Calculated properties

Compound, Symmetry, Theory, Result
FeCo, Imma, r²SCAN, mean Bader basin volume (Fe) 11.1 Å³; mean Bader basin volume (Co) 11.7 Å³
Ca2Pt2Al3, C2/m, r²SCAN, shear modulus 47.9 GPa; Young's modulus 120 GPa; Poisson ratio 0.25; density 6.48 g/cm³; hydrostatic bulk modulus 75.9 GPa; universal anisotropy index 1.3
Sc2Ir5ZnB2, P4/mbm, r²SCAN, absorption of a small sphere in water (400 to 700 nm) 11 μm²/μm³; absorption of a small sphere in water (700 to 1350 nm) 4.4 μm²/μm³
Sn3Te2Se, P-3m1, r2SCAN+rVV10, formation energy -0.33 eV per atom